First-principles data

crystal; symmetry; case; method; remark; result
AlAs (aluminium arsenide); F-43m; relaxed (111)[11-2] shear, constant hydrostatic P = 8 GPa, stress and strain measured from the pressurized state; HSE06 on r2SCAN geometries; on a coarse k-mesh that may miss the band edges; E_g at the highest stress reached with r2SCAN 0.00 eV
layered hexagonal (held flat) AlN with Sr on 8.33% of the cation sites and Ti on 8.33% of the cation sites; -; stress-free, one quasi-random Al40Sr4Ti4N48 cell; HSE06 on r2SCAN+rVV10 geometries; not checked against measurements; "valence band offset relative to the wurtzite phase (anion-aligned) 0.55 eV; ΔCBM vs. wurtzite, anion alignment 0.02 eV"
bare θ-TaN(0001), ending in Ta; -; "O atom (in C6MoO6; bonded to C, and to 2 Ta of the surface; one of 2 alike) of reacted Mo(CO)6 (split into C5MoO5 (on Ta) and CO (on Ta)), coverage = 1.12/nm2"; r2SCAN on r2SCAN+rVV10 geometries; "the surface is metastable, as it has a lower form; other products may be lower"; "atoms-in-molecules (AIM) charge on O in the ground state -1.20 e; Q_Bader of O (final state, incl. core-hole charge) -0.79 e; Bader electrons gained by the adsorbate upon core-hole creation (overestimates the charge transfer) 0.87; spread of initial-state O 1s binding-energy shifts over like sites (maximum minus minimum) 0.22 eV"
Si substituting for Hf near the interface of orthorhombic-phase Hf0.5Zr0.5O2(100) on amorphous SiO2; -; 4.5 Å deep on the o-Hf0.5Zr0.5O2 side of interface 1, site bound to 7 O; DFT (r2SCAN); "one site in one model; a metastable level in HSE06; the same calculation in HSE06 missed its lab check"; "E(0/-1) − E_v, orthorhombic Hf0.5Zr0.5O2 4.23 eV; E(-1/-2) − E_v, orthorhombic Hf0.5Zr0.5O2 4.11 eV"